Relaxed structures from a DFT study of these cases, among others:
- the reaction Al* + F* + HNMe2(g) → Al(NMe2)* + HF(g) at a top Al atom (originally bonded to 6 F) on α-AlF3(01-12) at its sixfold site
- the reaction Al(NMe2)* + 2 F* → Al vacancy + AlF2(NMe2)(g) at a top Al atom (originally bonded to 6 F) on α-AlF3(01-12) at its sixfold site
- the reaction Al* + 3 F* → Al vacancy + AlF3(g) at a top Al atom (originally bonded to 6 F) on α-AlF3(01-12) at its sixfold site
- the reaction Al* + 3 F* + HNMe2(g) → Al vacancy + AlF2(NMe2)(g) + HF(g) at a top Al atom (originally bonded to 6 F) on α-AlF3(01-12) at its sixfold site
- the vacancy left by removing a top Al atom (originally bonded to 6 F) and 3 F on α-AlF3(01-12) at its sixfold site
- the etch reaction AlF3(s) + HNMe2(g) → AlF2(NMe2)(g) + HF(g) of bulk AlF3 (R-3c)
- gaseous AlF2(NMe2)
- the reaction Al* + F* + Ga(NMe2)3(g) → Al(NMe2)* + GaF(NMe2)2(g) at a top Al atom (originally bonded to 6 F) on α-AlF3(01-12) at its sixfold site

They can include metastable forms and reference structures, such as a clean host or a free molecule. Learned potentials proposed many of the starting structures, and made any amorphous part.

A slab (Al48C2F143H6N), relaxed in r2SCAN+rVV10 with the first 56 atoms held:
200
Lattice="13.872 0 0 0.5614 13.8607 0 0 0 30" pbc="T T F"
F 6.68 0.451 6
F 13.616 0.451 6.001
F 3.353 3.916 6
F 10.285 3.914 6.001
F 6.958 7.379 6.001
F 13.898 7.383 6
F 3.633 10.847 6
F 10.57 10.849 6
F 1.965 0.369 7.363
F 8.901 0.369 7.363
F 3.991 1.794 7.396
F 10.927 1.794 7.397
F 5.574 3.834 7.363
F 12.509 3.834 7.362
F 0.663 5.26 7.395
F 7.6 5.259 7.396
F 2.246 7.3 7.363
F 9.181 7.299 7.362
F 4.272 8.725 7.396
F 11.207 8.725 7.395
F 5.854 10.765 7.363
F 12.791 10.765 7.363
F 0.944 12.19 7.396
F 7.88 12.19 7.396
Al 0.153 0.141 7.579
Al 7.089 0.141 7.579
Al 3.762 3.606 7.579
Al 10.697 3.606 7.58
Al 0.434 7.072 7.579
Al 7.37 7.071 7.579
Al 4.042 10.536 7.579
Al 10.978 10.537 7.579
Al 3.605 0.18 7.966
Al 10.541 0.18 7.967
Al 0.277 3.646 7.966
Al 7.214 3.645 7.967
Al 3.886 7.111 7.966
Al 10.822 7.111 7.965
Al 0.559 10.576 7.966
Al 7.494 10.576 7.966
F 6.93 1.913 8.076
F 13.866 1.913 8.076
F 2.002 3.298 8.083
F 8.938 3.297 8.086
F 3.603 5.378 8.076
F 10.539 5.378 8.075
F 5.611 6.763 8.085
F 12.546 6.763 8.082
F 7.211 8.843 8.075
F 14.147 8.843 8.077
F 2.283 10.227 8.084
F 9.219 10.228 8.083
F 3.883 12.308 8.076
F 10.819 12.308 8.077
F 5.891 13.693 8.084
F 12.827 13.693 8.084
F 4.14 3.34 9.421
F 11.068 3.351 9.442
F 0.812 6.805 9.424
F 7.747 6.808 9.424
F 4.42 10.269 9.424
F 11.354 10.266 9.424
F 1.096 13.731 9.419
F 8.03 13.731 9.42
F 3.292 0.604 9.614
F 10.229 0.599 9.615
F 6.908 4.074 9.614
F 13.842 4.07 9.615
F 3.573 7.535 9.615
F 10.513 7.528 9.618
F 7.182 10.997 9.616
F 14.118 10.997 9.616
F 5.458 0.597 10.87
F 12.396 0.59 10.874
F 0.679 2.013 10.876
F 7.603 2.016 10.877
F 2.134 4.063 10.876
F 9.07 4.066 10.911
F 4.277 5.483 10.882
F 11.215 5.48 10.906
F 5.737 7.531 10.88
F 12.675 7.529 10.883
F 0.948 8.944 10.888
F 7.883 8.946 10.885
F 2.41 10.991 10.881
F 9.345 10.992 10.886
F 4.557 12.41 10.879
F 11.491 12.404 10.872
Al 0.276 0.276 11.132
Al 7.211 0.276 11.134
Al 3.883 3.742 11.137
Al 0.553 7.204 11.142
Al 7.49 7.207 11.142
Al 4.162 10.672 11.139
Al 11.097 10.671 11.143
Al 10.824 3.739 11.182
Al 3.747 0.279 11.347
Al 7.353 3.747 11.346
Al 10.681 0.272 11.352
Al 0.422 3.742 11.352
Al 4.024 7.211 11.351
Al 10.961 7.208 11.358
Al 0.696 10.674 11.352
Al 7.632 10.674 11.353
F 3.497 2.042 11.615
F 10.43 2.03 11.614
F 5.597 3.421 11.603
F 12.55 3.407 11.612
F 7.097 5.511 11.613
F 14.042 5.506 11.616
F 2.271 6.886 11.612
F 9.205 6.889 11.616
F 3.774 8.974 11.616
F 10.709 8.975 11.615
F 5.878 10.351 11.614
F 12.815 10.351 11.615
F 7.38 12.437 11.612
F 14.324 12.437 11.614
F 2.556 13.813 11.609
F 9.485 13.811 11.607
F 6.897 0.734 12.869
F 13.845 0.745 12.863
F 3.582 4.208 12.876
F 10.557 4.193 12.921
F 7.179 7.672 12.881
F 14.12 7.663 12.883
F 3.856 11.139 12.877
F 10.793 11.138 12.885
F 4.149 0.003 13.064
F 0.832 3.48 13.07
F 7.713 3.472 13.061
F 4.411 6.941 13.071
F 11.354 6.96 13.078
F 1.083 10.399 13.073
F 8.016 10.398 13.075
F 11.628 13.81 13.061
F 11.238 2.107 14.233
F 2.137 0.625 14.389
F 9.052 0.61 14.414
F 4.277 2.144 14.406
F 5.726 4.109 14.441
F 12.7 4.093 14.422
F 7.868 5.609 14.426
F 2.396 7.574 14.422
F 9.33 7.569 14.421
F 4.543 9.074 14.413
F 11.48 9.086 14.445
F 6.005 11.023 14.435
F 12.944 11.046 14.425
F 1.238 12.531 14.398
F 8.146 12.53 14.4
Al 0.397 0.406 14.5
Al 7.309 0.407 14.516
Al 3.988 3.881 14.524
F 0.948 5.612 14.454
Al 0.653 7.349 14.534
Al 7.591 7.346 14.529
Al 4.261 10.811 14.526
Al 11.201 10.827 14.537
Al 10.956 3.828 14.61
Al 3.891 0.397 14.902
Al 10.838 0.427 14.901
Al 0.568 3.858 14.916
Al 7.495 3.854 14.897
Al 4.16 7.33 14.911
Al 11.093 7.317 14.918
Al 0.836 10.795 14.912
Al 7.771 10.791 14.916
F 9.267 3.503 15.028
F 5.684 0.079 15.101
F 12.645 0.09 15.078
F 0.284 2.046 15.117
F 7.159 2.052 15.105
F 2.369 3.553 15.106
F 3.853 5.531 15.125
F 10.785 5.524 15.116
F 5.96 7.025 15.098
F 12.899 7.025 15.108
F 0.523 8.998 15.136
F 7.467 8.992 15.143
F 2.636 10.486 15.101
F 9.572 10.504 15.104
F 4.137 12.458 15.127
F 11.075 12.477 15.17
F 3.589 0.823 16.481
H 11.087 3.222 16.495
F 0.281 4.219 16.517
F 7.246 4.23 16.5
F 3.871 7.75 16.494
F 10.796 7.728 16.503
F 0.55 11.229 16.491
F 7.499 11.227 16.499
N 10.606 1.08 16.592
H 12.436 2.097 16.785
C 11.372 2.194 16.992
H 9.42 13.856 17.034
H 8.661 1.765 17.182
C 9.36 0.927 17.326
H 11.246 2.458 18.046
H 9.539 0.84 18.403

A slab (Al48C2F143H6N), relaxed in r2SCAN+rVV10 with the first 56 atoms held:
200
Lattice="13.872 0 0 0.5614 13.8607 0 0 0 30" pbc="T T F"
F 6.68 0.451 6
F 13.616 0.451 6.001
F 3.353 3.916 6
F 10.285 3.914 6.001
F 6.958 7.379 6.001
F 13.898 7.383 6
F 3.633 10.847 6
F 10.57 10.849 6
F 1.965 0.369 7.363
F 8.901 0.369 7.363
F 3.991 1.794 7.396
F 10.927 1.794 7.397
F 5.574 3.834 7.363
F 12.509 3.834 7.362
F 0.663 5.26 7.395
F 7.6 5.259 7.396
F 2.246 7.3 7.363
F 9.181 7.299 7.362
F 4.272 8.725 7.396
F 11.207 8.725 7.395
F 5.854 10.765 7.363
F 12.791 10.765 7.363
F 0.944 12.19 7.396
F 7.88 12.19 7.396
Al 0.153 0.141 7.579
Al 7.089 0.141 7.579
Al 3.762 3.606 7.579
Al 10.697 3.606 7.58
Al 0.434 7.072 7.579
Al 7.37 7.071 7.579
Al 4.042 10.536 7.579
Al 10.978 10.537 7.579
Al 3.605 0.18 7.966
Al 10.541 0.18 7.967
Al 0.277 3.646 7.966
Al 7.214 3.645 7.967
Al 3.886 7.111 7.966
Al 10.822 7.111 7.965
Al 0.559 10.576 7.966
Al 7.494 10.576 7.966
F 6.93 1.913 8.076
F 13.866 1.913 8.076
F 2.002 3.298 8.083
F 8.938 3.297 8.086
F 3.603 5.378 8.076
F 10.539 5.378 8.075
F 5.611 6.763 8.085
F 12.546 6.763 8.082
F 7.211 8.843 8.075
F 14.147 8.843 8.077
F 2.283 10.227 8.084
F 9.219 10.228 8.083
F 3.883 12.308 8.076
F 10.819 12.308 8.077
F 5.891 13.693 8.084
F 12.827 13.693 8.084
F 4.138 3.342 9.424
F 11.077 3.338 9.421
F 0.812 6.804 9.423
F 7.747 6.806 9.421
F 4.42 10.272 9.425
F 11.364 10.264 9.415
F 1.096 13.735 9.425
F 8.019 13.747 9.441
F 3.303 0.602 9.62
F 10.238 0.599 9.618
F 6.896 4.065 9.614
F 13.835 4.069 9.614
F 3.572 7.535 9.616
F 10.507 7.527 9.614
F 7.178 10.994 9.614
F 14.121 11 9.616
F 5.461 0.6 10.914
F 12.401 0.6 10.874
F 0.669 2.016 10.887
F 7.601 2.015 10.914
F 2.126 4.066 10.873
F 9.064 4.065 10.871
F 4.272 5.484 10.885
F 11.209 5.474 10.883
F 5.735 7.534 10.877
F 12.672 7.52 10.879
F 0.949 8.945 10.881
F 7.886 8.944 10.879
F 2.412 10.994 10.883
F 9.348 10.984 10.86
F 4.56 12.414 10.893
F 11.505 12.406 10.887
Al 0.275 0.276 11.143
Al 3.877 3.744 11.141
Al 10.814 3.735 11.138
Al 0.553 7.207 11.14
Al 7.487 7.209 11.138
Al 4.166 10.674 11.143
Al 11.1 10.665 11.125
Al 7.216 0.272 11.181
Al 0.414 3.745 11.349
Al 7.347 3.749 11.344
Al 10.957 7.201 11.349
Al 7.637 10.672 11.35
Al 3.747 0.283 11.362
Al 10.689 0.277 11.36
Al 4.023 7.213 11.352
Al 0.699 10.675 11.352
F 3.488 2.048 11.616
F 10.43 2.043 11.611
F 5.592 3.429 11.613
F 12.534 3.42 11.609
F 7.094 5.515 11.603
F 14.038 5.508 11.616
F 2.269 6.888 11.614
F 9.203 6.883 11.612
F 3.773 8.976 11.617
F 10.714 8.962 11.603
F 5.881 10.346 11.613
F 12.818 10.344 11.607
F 7.386 12.425 11.615
F 14.321 12.437 11.618
F 2.552 13.818 11.615
F 9.503 13.802 11.61
F 6.927 0.689 12.923
F 13.84 0.739 12.886
F 3.556 4.209 12.877
F 10.508 4.188 12.881
F 7.179 7.679 12.876
F 14.114 7.676 12.876
F 3.86 11.14 12.881
F 10.78 11.105 12.85
F 4.111 0.023 13.089
F 11.118 0.047 13.072
F 0.807 3.475 13.068
F 7.744 3.519 13.057
F 4.415 6.94 13.071
F 11.341 6.911 13.068
F 1.09 10.399 13.073
F 8.028 10.394 13.069
F 9.088 0.707 14.303
F 4.258 2.158 14.443
F 5.704 4.147 14.396
F 12.656 4.11 14.386
F 0.94 5.611 14.41
F 7.861 5.63 14.424
F 2.397 7.569 14.406
F 9.333 7.563 14.424
F 11.487 9.041 14.368
F 4.544 9.08 14.41
F 6.016 11.032 14.431
F 12.945 10.987 14.422
F 1.186 12.539 14.411
F 8.205 12.527 14.403
Al 0.36 0.417 14.539
F 2.108 0.623 14.478
F 11.202 2.153 14.543
Al 3.968 3.893 14.527
Al 10.914 3.888 14.533
Al 0.656 7.347 14.523
Al 7.585 7.366 14.527
Al 4.271 10.817 14.53
Al 11.2 10.77 14.489
Al 7.362 0.41 14.617
Al 3.899 0.398 14.933
Al 10.784 0.39 14.947
Al 0.542 3.869 14.904
Al 7.463 3.886 14.879
Al 4.157 7.336 14.911
Al 11.1 7.32 14.907
Al 0.836 10.788 14.916
Al 7.789 10.808 14.913
F 7.122 2.113 15.035
F 11.068 12.423 15.009
F 5.691 0.079 15.1
F 12.603 0.108 15.149
F 0.233 2.071 15.125
F 2.341 3.567 15.106
F 9.272 3.58 15.083
F 3.838 5.539 15.137
F 10.793 5.526 15.15
F 5.957 7.039 15.103
F 12.901 7.017 15.092
F 0.538 8.987 15.146
F 7.466 9.004 15.141
F 2.637 10.497 15.099
F 9.587 10.451 15.101
F 4.141 12.456 15.142
H 8.146 0.194 16.519
F 3.627 0.802 16.523
F 0.224 4.288 16.481
F 7.196 4.251 16.483
F 3.859 7.762 16.49
F 10.826 7.763 16.485
F 0.539 11.222 16.496
F 7.51 11.233 16.497
N 10.294 0.556 16.708
H 8.675 1.905 16.757
C 8.95 0.888 17.02
H 12.415 13.154 17.381
C 11.391 13.424 17.642
H 10.797 12.497 17.66
H 8.71 0.736 18.076
H 11.409 13.821 18.662

A slab (Al48C2F143H6N), relaxed in r2SCAN+rVV10 with the first 56 atoms held:
200
Lattice="13.872 0 0 0.5614 13.8607 0 0 0 30" pbc="T T F"
F 6.68 0.451 6
F 13.616 0.451 6.001
F 3.353 3.916 6
F 10.285 3.914 6.001
F 6.958 7.379 6.001
F 13.898 7.383 6
F 3.633 10.847 6
F 10.57 10.849 6
F 1.965 0.369 7.363
F 8.901 0.369 7.363
F 3.991 1.794 7.396
F 10.927 1.794 7.397
F 5.574 3.834 7.363
F 12.509 3.834 7.362
F 0.663 5.26 7.395
F 7.6 5.259 7.396
F 2.246 7.3 7.363
F 9.181 7.299 7.362
F 4.272 8.725 7.396
F 11.207 8.725 7.395
F 5.854 10.765 7.363
F 12.791 10.765 7.363
F 0.944 12.19 7.396
F 7.88 12.19 7.396
Al 0.153 0.141 7.579
Al 7.089 0.141 7.579
Al 3.762 3.606 7.579
Al 10.697 3.606 7.58
Al 0.434 7.072 7.579
Al 7.37 7.071 7.579
Al 4.042 10.536 7.579
Al 10.978 10.537 7.579
Al 3.605 0.18 7.966
Al 10.541 0.18 7.967
Al 0.277 3.646 7.966
Al 7.214 3.645 7.967
Al 3.886 7.111 7.966
Al 10.822 7.111 7.965
Al 0.559 10.576 7.966
Al 7.494 10.576 7.966
F 6.93 1.913 8.076
F 13.866 1.913 8.076
F 2.002 3.298 8.083
F 8.938 3.297 8.086
F 3.603 5.378 8.076
F 10.539 5.378 8.075
F 5.611 6.763 8.085
F 12.546 6.763 8.082
F 7.211 8.843 8.075
F 14.147 8.843 8.077
F 2.283 10.227 8.084
F 9.219 10.228 8.083
F 3.883 12.308 8.076
F 10.819 12.308 8.077
F 5.891 13.693 8.084
F 12.827 13.693 8.084
F 4.14 3.339 9.422
F 11.068 3.351 9.441
F 0.812 6.805 9.424
F 7.747 6.807 9.425
F 4.421 10.269 9.423
F 11.354 10.266 9.424
F 1.097 13.731 9.419
F 8.029 13.732 9.419
F 3.292 0.605 9.614
F 10.229 0.599 9.615
F 6.908 4.073 9.615
F 13.844 4.07 9.615
F 3.574 7.535 9.615
F 10.512 7.528 9.618
F 7.182 10.996 9.616
F 14.118 10.997 9.616
F 5.458 0.597 10.868
F 12.396 0.59 10.874
F 0.679 2.013 10.875
F 7.603 2.016 10.877
F 2.134 4.065 10.878
F 9.07 4.065 10.912
F 4.277 5.482 10.882
F 11.215 5.48 10.905
F 5.737 7.532 10.881
F 12.675 7.528 10.88
F 0.947 8.944 10.886
F 7.883 8.946 10.887
F 2.41 10.991 10.88
F 9.345 10.992 10.886
F 4.558 12.41 10.879
F 11.491 12.404 10.872
Al 0.276 0.276 11.132
Al 7.21 0.276 11.134
Al 3.883 3.742 11.138
Al 0.552 7.204 11.141
Al 7.49 7.207 11.143
Al 4.162 10.672 11.139
Al 11.098 10.671 11.143
Al 10.824 3.739 11.181
Al 3.747 0.28 11.347
Al 7.352 3.747 11.348
Al 10.681 0.272 11.352
Al 0.422 3.742 11.352
Al 4.024 7.211 11.35
Al 10.961 7.208 11.357
Al 0.696 10.673 11.352
Al 7.632 10.675 11.354
F 3.496 2.042 11.615
F 10.43 2.03 11.613
F 5.597 3.42 11.603
F 12.55 3.407 11.611
F 7.097 5.511 11.613
F 14.042 5.506 11.617
F 2.271 6.886 11.611
F 9.205 6.889 11.616
F 3.774 8.974 11.615
F 10.71 8.974 11.614
F 5.878 10.351 11.614
F 12.815 10.351 11.615
F 7.38 12.437 11.611
F 14.324 12.437 11.614
F 2.556 13.813 11.609
F 9.485 13.811 11.606
F 6.896 0.735 12.867
F 13.845 0.744 12.863
F 3.584 4.207 12.879
F 10.559 4.194 12.919
F 7.18 7.67 12.883
F 14.118 7.664 12.881
F 3.856 11.139 12.877
F 10.794 11.138 12.885
F 4.149 0.005 13.064
F 0.833 3.478 13.07
F 7.705 3.479 13.065
F 4.415 6.937 13.07
F 11.352 6.961 13.078
F 1.085 10.398 13.072
F 8.016 10.397 13.075
F 11.627 13.81 13.061
F 11.242 2.106 14.23
F 2.137 0.626 14.391
F 9.052 0.611 14.412
F 4.275 2.144 14.407
F 12.699 4.092 14.418
F 0.949 5.611 14.449
F 7.863 5.609 14.44
F 2.396 7.571 14.408
F 9.33 7.567 14.425
F 4.545 9.074 14.402
F 11.479 9.086 14.448
F 6.006 11.022 14.437
F 12.945 11.044 14.422
F 1.238 12.531 14.399
F 8.148 12.531 14.397
Al 0.397 0.406 14.501
Al 7.309 0.406 14.513
Al 3.986 3.882 14.529
F 5.725 4.112 14.46
Al 0.654 7.348 14.531
Al 7.59 7.347 14.533
Al 4.262 10.809 14.525
Al 11.203 10.827 14.537
Al 10.957 3.826 14.607
Al 3.892 0.396 14.903
Al 10.838 0.428 14.9
Al 0.566 3.859 14.915
Al 7.496 3.851 14.903
Al 4.157 7.332 14.908
Al 11.094 7.315 14.919
Al 0.837 10.793 14.911
Al 7.772 10.793 14.916
F 9.268 3.5 15.018
F 5.685 0.076 15.099
F 12.645 0.09 15.078
F 0.285 2.046 15.119
F 7.156 2.051 15.099
F 2.367 3.554 15.108
F 3.849 5.533 15.129
F 10.786 5.521 15.115
F 5.959 7.032 15.106
F 12.901 7.023 15.105
F 0.527 8.995 15.135
F 7.468 8.995 15.144
F 2.637 10.483 15.1
F 9.573 10.505 15.104
F 4.137 12.456 15.127
F 11.078 12.478 15.17
F 3.588 0.818 16.482
H 11.086 3.223 16.493
F 0.277 4.224 16.514
F 7.255 4.221 16.509
F 10.803 7.725 16.504
F 3.864 7.753 16.489
F 0.55 11.224 16.491
F 7.502 11.232 16.499
N 10.604 1.082 16.591
H 12.435 2.097 16.784
H 8.858 -0.001 17.035
C 11.371 2.196 16.99
H 8.658 1.768 17.18
C 9.358 0.932 17.325
H 11.245 2.461 18.044
H 9.538 0.845 18.402
